Calculated properties

formula  functional  remark  result
lone W adatom on the Co-alloyed Cu(100) surface, with Co in 25% of top-layer sites  transition-state theory on r2SCAN+rVV10  not checked against measurements; the adatom is metastable, as it's lower once it enters or rearranges the surface; probably depends on the cell's size; functionals disagree on its spin; the added element's arrangement is assumed; the prefactor is assumed, and may be tenfold off  adatom-surface atom exchange rate per path at 25 °C 430 s⁻¹; adatom-surface atom exchange rate per path at 100 °C 59000 s⁻¹; adatom-surface atom exchange rate per path at 250 °C 1.8e+07 s⁻¹; adatom-surface atom exchange rate per path at 400 °C 4.4e+08 s⁻¹
lone Cu adatom on the Ge-alloyed Al(111) surface, with Ge in 25% of top-layer sites  transition-state theory on r2SCAN+rVV10  not checked against measurements; the adatom is metastable, as it's lower once it enters or rearranges the surface; the added element's arrangement is assumed  adatom-surface atom exchange rate per path at 25 °C 3.4e+10 s⁻¹; adatom-surface atom exchange rate per path at 100 °C 8.1e+10 s⁻¹
a single Cu adatom on Ta(110) with Mg in a quarter of its top layer  transition-state theory on PBEsol with r2SCAN+rVV10's prefactor  not checked against measurements; the added element's arrangement is assumed; the prefactor is assumed, and may be tenfold off  adatom-surface atom exchange rate per path at 25 °C 1.2e-05 s⁻¹; adatom-surface atom exchange rate per path at 100 °C 0.036 s⁻¹; adatom-surface atom exchange rate per path at 250 °C 350 s⁻¹; adatom-surface atom exchange rate per path at 400 °C 55000 s⁻¹